DFT results

Pt5Au (space group Cmmm)
functional: MACE-MPA-0 (machine-learned potential)
formation energy: 0.05 eV per atom

Hf2SnV2Te10 (space group P-3m1)
functional: rVV10
formation energy: -0.39 eV per atom

AgGa6Sn (space group Amm2)
functional: r²SCAN
remark: doubtful: it includes the strain energy of another functional's geometry
formation energy: 0.16 eV per atom

Hf3Pd2Al3 (space group P-62m)
functional: r2SCAN+SOC
formation energy: -0.56 eV per atom

TaPtS2Te2 (space group P2/m)
functional: rev-vdW-DF2
formation energy: -0.48 eV per atom

LaNi (space group P63/mmc)
functional: r2SCAN+rVV10
formation energy: -0.23 eV per atom
expt.: LaNi (Cmcm): formation enthalpy -49.6 kJ/mol (298 K, high temperature calorimetry)

Zn3Mg2S4Se (space group I-4m2)
functional: SevenNet-l3i5+D3(BJ) (machine-learned potential)
formation energy: -1.06 eV per atom

In6CN2 (space group C2/m)
functional: r²SCAN
formation energy: 0.35 eV per atom